First-principles data

Crystal & Space group & System & Theory & Remark & Result \\
\hline
PtSeS & R3m & - & HSE06 with spin-orbit coupling where it matters, at 300 K & - & HSE06 electron DOS mass 1.15 mₑ \\
Ca2ZrSnN4 & R-3m & - & HSE06 with spin-orbit coupling where it matters, at 300 K & - & HSE06 electron DOS mass 1.30 mₑ \\
LiSbSe$_2$ & Fd$\bar{3}$m & carriers: both & HSE06 with spin-orbit coupling where it matters, at 300 K & - & HSE06 electron DOS mass 1.53 mₑ; density of states effective mass of holes calculated with the HSE06 hybrid functional 6.19 mₑ \\
alpha-GeSe & Pnma & - & HSE06 with spin-orbit coupling where it matters, at 300 K & - & HSE06 electron DOS mass 1.10 mₑ \\
CaGa$_2$Si$_2$As$_4$ & R$\bar{3}$m & carriers: electrons & HSE06 with spin-orbit coupling where it matters, at 300 K & - & HSE06 electron DOS mass 0.65 mₑ \\
TiO2 & Fd-3m & - & HSE06 with spin-orbit coupling where it matters, at 300 K & - & HSE06 electron DOS mass 1.62 mₑ \\
Be$_4$Si$_3$P$_2$Se$_3$ & P$\bar{4}$m2 & - & HSE06 with spin-orbit coupling where it matters, at 300 K & - & HSE06 electron DOS mass 0.48 mₑ \\
NdZnPO & R$\bar{3}$m & - & HSE06 with spin-orbit coupling where it matters, at 300 K & without spin-orbit coupling & HSE06 electron DOS mass 3.02 mₑ \\
ZnBe$_2$Te$_3$ & Cmc2$_1$ & - & HSE06 with spin-orbit coupling where it matters, at 300 K & - & HSE06 electron DOS mass 2.24 mₑ \\
bismuth trisulfide (Bi$_2$S$_3$) & P2$_1$/m & - & HSE06 hybrid DFT & - & HSE06 electron DOS mass 0.88 mₑ; n-type Fermi surface complexity factor N$_v$*K* from HSE06 3.6; HSE06 electron effective mass along the lightest direction 0.20 mₑ; m$_e$* (HSE06, heaviest direction) 3.80 mₑ; smallest HSE06 direct gap between the first and second conduction bands near the band edge 0.30 eV; assured electron complexity factor (HSE06) 3.6 \\
bismuth pyrotitanate (Bi$_2$Ti$_2$O$_7$) & Fd$\bar{3}$m & - & HSE06 with spin-orbit coupling where it matters, at 300 K & - & HSE06 electron DOS mass 2.74 mₑ \\
HfSn$_2$S$_4$ & Pnma & carriers: electrons & HSE06 with spin-orbit coupling where it matters, at 300 K & - & HSE06 electron DOS mass 2.49 mₑ \\